Crystal  Method  Remark  Result
Pd$_{3}$Sn (100) on top of Mo (100)  r2SCAN+rVV10  -  work of separation per unit area 4.03 J/m²; minimum distance across the interface d$_{min}$ 2.52 Å; contact potential difference Φ(Pd$_{3}$Sn) − Φ(Mo) 0.98 eV
SrTl (110) on top of AlInN$_{2}$ (100) [wurtzite (11-20)]  r2SCAN+rVV10  this method failed a lab check: work of separation  work of separation per unit area 1.69 J/m²
MoSi$_{2}$ (110) on top of Cd (0001)  r2SCAN+rVV10  -  work of separation per unit area 1.47 J/m²; minimum distance across the interface d$_{min}$ 2.73 Å; contact potential difference Φ(MoSi$_{2}$) − Φ(Cd) 0.36 eV
Sn(100) on LaAlO3(11−20) (rhombohedral perovskite structure)  r2SCAN+rVV10  this method failed a lab check: a work of adhesion's change between two substrates  interface separation energy 0.79 J/m²; interfacial work of adhesion (bounded above by 2γ of the metal) 0.79 J/m²; contact angle 71 degrees
V$_{2}$GaC (0001) on top of rhombohedral InSe (0001)  r2SCAN+rVV10  this method failed a lab check: work of separation  work of separation per unit area 2.21 J/m²
P4/mmm TiAlN2(001) [rock salt (100)] on P4/mmm TiAl(110)  r2SCAN+rVV10  -  work of separation per unit area 3.74 J/m²; minimum distance across the interface d$_{min}$ 2.28 Å; contact potential difference Φ(TiAlN$_{2}$) − Φ(TiAl) -2.21 eV
TaGe$_{2}$ (10$\bar{1}$0) on top of Ni$_{2}$Si (100)  r2SCAN+rVV10  -  work of separation per unit area 3.52 J/m²; minimum distance across the interface d$_{min}$ 2.23 Å; contact potential difference Φ(TaGe$_{2}$) − Φ(Ni$_{2}$Si) -0.59 eV
Nb$_{3}$Te (100) on top of AlGa$_{3}$N$_{4}$ (010) [wurtzite (11-20)]  r2SCAN+rVV10  this method failed a lab check: work of separation  work of separation per unit area 2.91 J/m²
Ti$_{3}$SiC$_{2}$ (0001) on top of HfGe$_{2}$ (010)  r2SCAN+rVV10  -  work of separation per unit area 4.55 J/m²; minimum distance across the interface d$_{min}$ 2.62 Å; contact potential difference Φ(Ti$_{3}$SiC$_{2}$) − Φ(HfGe$_{2}$) -0.54 eV
TaAs$_{2}$ (20$\bar{1}$) on top of Sr$_{2}$ZnN$_{2}$ (110)  r2SCAN+rVV10  this method failed a lab check: work of separation  work of separation per unit area 1.10 J/m²
P63mc CdSe(11-20) on Cmme Pb2OClF(001)  r2SCAN+rVV10  -  work of separation per unit area 0.53 J/m²; minimum distance across the interface d$_{min}$ 2.27 Å; interfacial dipole shift 0.25 eV
P63/mmc Zr(0001) on C2/m NbSb2(10-1)  r2SCAN+rVV10  -  work of separation per unit area 2.63 J/m²; minimum distance across the interface d$_{min}$ 2.67 Å; contact potential difference Φ(Zr) − Φ(NbSb$_{2}$) -0.44 eV
Fm-3m Pt(110) on F-43m ZnS(110)  r2SCAN+rVV10  this method failed a lab check: work of separation  work of separation per unit area 1.92 J/m²
Ni (100) on top of ScRh$_{3}$ (100)  r2SCAN+rVV10  -  work of separation per unit area 4.69 J/m²; minimum distance across the interface d$_{min}$ 2.42 Å; contact potential difference Φ(Ni) − Φ(ScRh$_{3}$) 0.13 eV
MgAu (110) on top of Zr$_{2}$N$_{2}$S (0001)  r2SCAN+rVV10  this method failed a lab check: work of separation  work of separation per unit area 1.14 J/m²
VN (001)/TiN (001) interface  r2SCAN+rVV10  -  interface separation energy 1.34 J/m²; interfacial work of adhesion (bounded above by 2γ of the metal) 1.34 J/m²; contact angle 105 degrees; interface spacing 2.54 Å